Simulation summary

compound & case & theory & remark & ⁶⁷Zn C_Q [MHz] & EFG asymmetry parameter η \\
\hline
amorphous InGaZnO4 & Zn atom (bonded to 4 O at 1.91 to 2.03 Å), defect-free, quenched sample 3 & r²SCAN & such values missed their lab check; a learned potential made the glass & 17.1 & 0.76 \\